Computed values

We ran r2SCAN on monoclinic Li2CoGeS4 in Pc, no. 7 and found that its atomic volume is 19.8 A^3/atom.
We ran r²SCAN+rVV10 on Lu8B18O27Cl24 in P3 and found that its atomic volume is 17.8 A^3/atom.
When tetragonal NiVN in P4/nmm, no. 129 is calculated with r2SCAN, the enthalpy of formation is -0.70 eV atom⁻¹.
We ran r2SCAN on tetragonal Pa2O in I41/amd, no. 141 and found that its mass per unit volume is 14.35 g/cm3, its decomposition energy (negative if stable) is 214 meV atom⁻¹, its atomization energy per atom is 6.90 eV atom⁻¹ and its DOS at the Fermi level is 1.36 per eV per atom.
We ran r2SCAN on rhombohedral ordered CsHg0.5Zn0.5F3 in R-3m, no. 166 and found that its high-frequency dielectric constant ε∞ (r2SCAN) is 2.64.
When hexagonal ordered NaCuSe0.75S0.25 in P-6m2, no. 187 is calculated with r2SCAN, the mass per unit volume is 4.40 g/cm3, the decomposition energy (negative if stable) is 34 meV atom⁻¹ and the atomization energy per atom is 3.28 eV atom⁻¹.
When tetragonal TlCoO2 in I-42d, no. 122 is calculated with r²SCAN+U, the total magnetic moment per atom is 0.00 μ_B/atom.
We ran HSE06 on ZnTiN2 in Pna21 and found that its calculated minimum vertical gap between the valence and conduction bands is 3.98 eV.
We ran r²SCAN+rVV10 on trigonal Mg(BH4)2 (magnesium tetrahydridoborate) in P-3m1, no. 164 (orbitals: B H Mg) and found that its calculated smallest direct bandgap minus fundamental bandgap of an isolated layer is 0.05 eV, its isolated-layer ionization energy IE (work function if metallic) is 8.96 eV, its vacuum level difference across the freestanding monolayer is 0.00 eV, its calculated band gap increase from bulk to freestanding monolayer is 0.86 eV and its net magnetic moment per unit area of a freestanding monolayer is 0 μB per nm².
When tetragonal AgTeI in P41, no. 76 is calculated with r²SCAN+rVV10, the mass per unit volume is 5.96 g/cm3, the decomposition energy (negative if stable) is 33 meV atom⁻¹ and the atomization energy per atom is 2.53 eV atom⁻¹.
We ran r²SCAN+rVV10 on tetragonal Na8Li25F33 in I4/mmm, no. 139 and found that its mass per unit volume is 2.74 g/cm3, its decomposition energy (negative if stable) is 41 meV atom⁻¹ and its atomization energy per atom is 4.30 eV atom⁻¹.
When rhombohedral RbBiS2 in R-3m, no. 166 is calculated with r²SCAN+rVV10, the total magnetic moment per atom is 0.00 μ_B/atom.